DFT results

Ca5Mg3Si4 (P-43m); DFT-PBEsol; birefringence n∥ − n⊥ relative to the optic axis: 0.000
CuGe2La2Pd (P-6m2); HISS; D(E) averaged from about 0.2 eV below to about 0.2 eV above EF: 0.320 states/eV per atom
InRbSe (Cmcm); vdW-DF2; lowest zone-centre optic mode frequency (negative when imaginary): 26.28 cm^-1
Au5W (P2/m); r2SCAN+D3(BJ); calculated electronic band gap: 0.00 eV
Pt3P2 (P-4m2), on the lattice of Rh3P2; DFT-r2SCAN; D(E) averaged from about 0.2 eV below to about 0.2 eV above EF: 0.508 states/eV per atom; direction-averaged Drude plasma frequency: 4.252 eV; ωp (basal plane): 4.423 eV; free-carrier plasma energy in the c direction: 3.888 eV; ρ0λ averaged over transport directions: 14.52 10⁻¹⁶ Ω m²; ρλ perpendicular to the c-axis: 13.98 10⁻¹⁶ Ω m²
B2 AlIr (Pm-3m), +2.25% (110) biaxial strain; MACE-MPA-0 (machine-learned potential); volume: 14.0 Å³ per atom
Ge3PtSr (I4mm); vdW-DF3-opt2; volume: 20.6 Å³ per atom
NTaW (P31m); DFT-PBEsol; volume: 12.6 Å³ per atom
AuCuLu10 (I4/mmm), +2.4% uniaxial deformation along [001]; DFT-r2SCAN; average lateral strain: -0.634 %
B19 MoPt, +0.5% uniaxial deformation along [001]; DFT-r2SCAN; volume: 15.2 Å³ per atom
Ga5Mg (P-62m); DFT-PBEsol (remark: doubtful); D(E) averaged from about 0.2 eV below to about 0.2 eV above EF: 0.366 states/eV per atom
AsCuGa2Se2 (I-4m2); PET-MAD-S 1.6 (machine-learned potential); elastic stiffness coefficient c44: 42.16 GPa; Poisson's ratio νH in the Hill approximation: 0.284; polycrystalline longitudinal sound velocity: 4.413 km s⁻¹; vt (polycrystal): 2.424 km s⁻¹; Debye temperature from elastic constants: 286.0 K
Ag2BaTe2 (P-3m1); WC; directionally averaged hole effective mass (harmonic mean): 0.189 m_e
Au2Pt (C2/m), -1.2% uniaxial deformation along [100]; DFT-PBEsol (remark: without LO-TO splitting); ω_max(Γ): 170 cm^-1
HfS4V (P-6m2); AM05+SOC; magnetic moment per atom: 0.12 μB/atom
PdPtW (Cmcm), +1.2% (100) biaxial strain; EAM (force field) (remark: without LO-TO splitting); ω_max(Γ): 162 cm^-1
BaBi2In4 (C2/m); N12; calculated electronic band gap: 0.00 eV
SrLu2O4 (strontium lutetium oxide) (Fd-3m); TASK; calculated minimum direct band gap: 5.703 eV
ordered Sc0.5Al0.5N (P4/mmm), under an applied pressure of 8 GPa; PBEsol on HSE06 bands with spin–orbit coupling; electron mobility (directional average, 300 K): 512.5 cm²/Vs; μe,ab (300 K): 730.2 cm²/Vs; μe,∥c (300 K): 77.03 cm²/Vs; directionally averaged hole mobility at room temperature: 306.6 cm²/Vs; basal-plane μp at room temperature: 396.8 cm²/Vs; hole mobility μh along [001] at room temperature: 126.1 cm²/Vs
CuGdO2 (P63/mmc); DFT-PBEsol; lattice parameter a: 3.590 angstrom; lattice parameter c: 11.25 angstrom; density: 6.688 g cm⁻³; mean NN distance: 1.923 angstrom; d_min(Cu–first shell): 1.794 angstrom; maximum first-shell bond length around copper: 1.794 angstrom
ordered Sr0.5Ca0.5SnS2 (P2/m); PET-OMat-S (machine-learned potential); volume: 25.7 Å³ per atom
AgAl2AsSe2 (I-4m2); PET-OMat-S (machine-learned potential); volume: 24.8 Å³ per atom
ordered Rb0.5Na0.5CuSe (P-3m1); DFT-PBEsol; lowest zone-centre optic mode frequency (negative when imaginary): 44.60 cm^-1
Au2NiIn (I4/mmm); optB88-vdW; volume: 17.0 Å³ per atom
cubic perovskite BaMoO3 (Pm-3m), -0.5% uniaxial strain along [001]; LAK; D(E) averaged from about 0.2 eV below to about 0.2 eV above EF: 0.420 states/eV per atom; energy relative to the unstrained structure: -0.654 meV atom⁻¹; uniaxial stress (+ tensile, − compressive): -0.459 GPa
AlCu3Ni2 (P3m1); DFT-r2SCAN; formation energy: -0.04 eV/atom
MgZnS2 (R3m); DFT-r2SCAN; formation energy: -1.30 eV/atom
InAlO3 (R3m), -3.6% biaxial strain in the (11-20) plane; HLE17; calculated electronic band gap: 3.13 eV
S2Te5Zn7 (R3m); Stillinger-Weber (force field); lowest zone-centre optic mode frequency (negative when imaginary): 29.08 cm^-1
TaMoVCrC2 (P4mm); DFT-HSE06; bulk modulus: 294 GPa
Ca3Se4Sn (P4/mmm); DFT-HSE06; calculated electronic band gap: 0.73 eV
AgCdCuS4Sn (I-4); DFT-PBEsol; elastic stiffness coefficient c44: 28.29 GPa; Poisson's ratio νH in the Hill approximation: 0.365; polycrystalline longitudinal sound velocity: 4.380 km s⁻¹; vt (polycrystal): 2.017 km s⁻¹; Debye temperature from elastic constants: 240.8 K